Simulation summary

C_i in TaN (tantalum nitride) (P-62m) (another low site, C takes a site of N and pushes that atom out, C next to 5 Ta, host N displaced off the lattice sites, 0.02 Å from the nearest ideal N site, displaced host atom 3.9 Å away) was studied in r2SCAN, where its closest C-Ta contact equals 2.07 Å.